Calculated properties

| compound | symmetry | case | theory | remark | result | lab value |
|---|---|---|---|---|---|---|
| monoclinic MgCdZnO₃ | Cm | Ni substituting for Zn, on 1 of 6 sublattice sites | r2SCAN+rVV10 | doubtful: it includes the strain energy of another functional's geometry | substitutional energy 1.74 eV | - |
| zinc-blende InP | F-43m | - | LDA | - | calculated Eg^dir 0.241 eV | band gap = 1.34 eV (zinc blende, 300 K) |
| monoclinic Sn₃S₂Se₄ | Cm | 2D sheet, 2-layer | PBE+D3(BJ) | - | mean NN distance 2.654 Å; thickness between the outermost atoms 9.212 Å; mean spacing of neighbouring layers 5.970 Å | - |
| In₃AlGa₂Se₄Te₂ | - | 2D sheet | PBE0@PBE | - | calculated Eg 2.83 eV | - |
| trigonal ordered In₀.₇₅Ga₀.₂₅N | P3m1 | neutral N vacancy (site 2 of 4), 32-site supercell, all Δμ = 0 relative to the elemental phases | PBE | - | defect formation energy 1.22 eV | - |
| orthorhombic FeB₄ | Pnnm | (0 1 0) slab, 5.3 Å thin film | PBE | doubtful: it includes the strain energy of another functional's geometry | surface energy σ 3.66 J/m² | - |
| MnRuO3 | R3c | - | PBE | - | unit cell dimension a 5.007 Å; unit-cell parameter c 14.28 Å; crystal density 6.553 g/cm3; mean NN distance 1.962 Å; average distance between Mn and its 6 nearest neighbours 2.027 Å | - |
| tetragonal SiO₂ | I-4m2 | Bi substituting for Si (site 2 of 2), with 10% bismuth | PBEsol | - | average nearest-neighbor distance at the 4-coordinate dopant site 2.099 Å; volume change per atom 1.435 % | - |
| monoclinic ordered Ge₀.₃Si₀.₇ | Cm | Ga substituting for Si (site 2 of 7), on 1 of 21 sublattice sites | LDA | - | substitutional energy 0.32 eV | - |
| orthorhombic BeCdSeS | Pmm2 | neutral S vacancy, 32 atoms per supercell | PBEsol | - | greatest distance moved by any host atom 0.642 Å | - |
| filled skutterudite LaOs₄As₁₂ | - | - | r2SCAN+D3(BJ) | - | mean density of states in a window of roughly ±0.4 eV centred on EF 0.295 states/eV per atom | - |
| NbN | I41md | (110) surface, 7.2 Å film | PBE | - | mean NN distance 2.140 Å; geometric slab thickness excluding atomic radii 6.055 Å; minimum atomic pair distance r_min 2.101 Å | - |